| Formula | Space group | System | Functional | Remark | Phonon frequency (below which 50% of the heat is carried) [THz] | Phonon mean free path (below which 50% of the heat is carried) [nm] |
|---|---|---|---|---|---|---|
| 3C-carborundum | F4̄3m | Mo_Si center, neutral defect with 2 unpaired electrons, concentration 1 × 10²⁰ cm⁻³, T = 300 K, RTA | PBEsol (partly with r2SCAN force constants) + T-matrix and Boltzmann transport | the same calculation in r2SCAN missed its lab check; leaves out scattering by the defect's spin or reorientation; may not be converged in the phonon mesh; from a small supercell, whose images affect the defect strongly | 2.9 | 370 |